Computed values

Crystal, Symmetry, Method, Remark, Calculated difference between the lowest direct gap and the fundamental band gap in mBJ [eV]
Pr3Re2O9, P-1, mBJ, 4f levels left out, 0.10